Computed values

hydroxylated (0001) surface of α-Al₂O₃ with a bridging OH density of 15.3 nm⁻², intact adsorbed GaMe3, coverage 0.73 × 10¹⁴ cm⁻² by r2SCAN on r2SCAN+rVV10 geometries -> vacuum level (VL) shift due to the adsorbate, referenced to the adsorbate-free surface 0.52 eV
Si(111), with one H on each top Si atom, reacted acetic acid (turned into C2H5O2 (with H from the slab, on Si)), coverage 0.87 per nm² by r2SCAN on r2SCAN+rVV10 geometries (remark: other products may be lower) -> vacuum level (VL) shift due to the adsorbate, referenced to the adsorbate-free surface -0.38 eV
dehydrated a-SiO₂ (strained, exposed Si sites, 1.4 free OH nm⁻²), intact adsorbed BF3, coverage 0.69 × 10¹⁴ cm⁻² by r2SCAN on r2SCAN+rVV10 geometries (remark: one small patch, and a learned potential made the glass; the surface is metastable, as it has a lower form; at best metastable, as a reacted form is lower) -> vacuum level (VL) shift due to the adsorbate, referenced to the adsorbate-free surface 0.84 eV
hydroxylated monoclinic HfO₂(1̄11) surface (2.3 terminal OH/nm², 2.3 bridging OH/nm²), intact adsorbed RuCp2, coverage 0.76 × 10¹⁴ cm⁻² by r2SCAN on r2SCAN+rVV10 geometries -> vacuum level (VL) shift due to the adsorbate, referenced to the adsorbate-free surface -0.40 eV
hydroxylated monoclinic ZrO₂(1̄11) surface (4.5 bridging OH/nm²), reacted BuPO3H2 (split into C4H10O3P (on Zr) and H (on O)), coverage 0.75 × 10¹⁴ cm⁻² by r2SCAN on r2SCAN+rVV10 geometries (remark: other products may be lower) -> vacuum level (VL) shift due to the adsorbate, referenced to the adsorbate-free surface -0.13 eV
bare a-InGaZnO₄, intact adsorbed acetic acid, coverage 0.86 × 10¹⁴ cm⁻² by r2SCAN on r2SCAN+rVV10 geometries (remark: one small patch, and a learned potential made the glass; at best metastable, as a reacted form is lower) -> vacuum level (VL) shift due to the adsorbate, referenced to the adsorbate-free surface -0.52 eV
a-Si₃N₄ with 4.3 NH₂ sites and 4.3 NH sites per nm² of surface, reacted CO2 (turned into CH2NO2 (with NH2 from the slab, on Si)), coverage 0.86 × 10¹⁴ cm⁻² by r2SCAN on r2SCAN+rVV10 geometries (remark: one small patch, and a learned potential made the glass; the surface is metastable, as it has a lower form; other products may be lower) -> vacuum level (VL) shift due to the adsorbate, referenced to the adsorbate-free surface 0.10 eV